compound	space group	case	theory	result
CaHfS3	R-3	-	r²SCAN	onset of the high-absorption region (α ≥ 10/μm) 2.918 eV; spectral reflectance at 589 nm 22.21 %; refractive index at a wavelength of 589 nm 2.783; k (589 nm) 0.000; refractive index at a wavelength of 193 nm 2.366; k (193 nm) 1.487
Pb3STeSe	C2/m	+2.4% biaxial strain in the (100) plane	PBEsol	mean atomic volume 30 Å³ per atom